First-principles data

DFT (PBEsol) predicts that I₂Li₄Se₂Sr (P4/mmm, tetragonal) has a lowest optical phonon at the zone centre (negative if imaginary) of 23.17 cm⁻¹, a mean electronic relative permittivity of 4.097, a long-wavelength refractive index (mean over directions) of 2.024 and a birefringence (extraordinary less ordinary index) of 0.042.

DFT (PBEsol) predicts that tetragonal O₂Zr (+2.4% biaxial strain in the (001) plane, other dimensions held) has a lowest optical phonon at the zone centre (negative if imaginary) of 25.01 cm⁻¹.

DFT (PBEsol) gives BaHfO₂ (R3m, rhombohedral) (remark: doubtful) a density of states within about 0.2 eV of the Fermi level of 0.251 states/eV per atom.

rigid-ion Morse (force field) gives Mg₂O₄Si (P3̄m1, trigonal) (+3% biaxial strain in the (10-10) plane) an energy relative to the unstrained cell of 13.37 meV/atom and a mean in-plane stress, positive in tension of 6.417 GPa.

DFT (PBE) gives ordered TlCl₀.₅I₀.₅ (Amm2, orthorhombic) (-4.5% uniaxial strain along [100]) a calculated smallest direct gap of 1.783 eV.

DFT (PBE) gives CSiSnZr (P3m1, trigonal) (on the lattice of GeSiCSn) a density of states within about 0.2 eV of the Fermi level of 0.176 states/eV per atom.

DFT (PBE) predicts that CaPbTe₂ (P4/mmm, tetragonal) (+1.6% biaxial strain in the (001) plane) (remark: doubtful) has a mean electronic relative permittivity of 15.09.

DFT-LDA predicts that Zn2SSe (P-4m2) has a calculated smallest direct gap of 1.524 eV.